Computed values

At the EAM (force field) level, CoCuAuNi2 [P4mm] (1 + 1 superlattice) shows a bulk modulus of 137 GPa.

At the HSE06 hybrid DFT level, CrB-type YGe [Cmcm] shows a volume of 22.6 Å³ per atom.

At the SevenNet-0 (machine-learned potential) level, Li2Lu2Pd2SiGe [P3m1] (superlattice with a 3 + 3 repeat) shows an energy of formation of -0.71 eV per atom.

According to r2SCAN meta-GGA, Ir2CoNi [I-4m2] has an energy of formation of 0.08 eV per atom.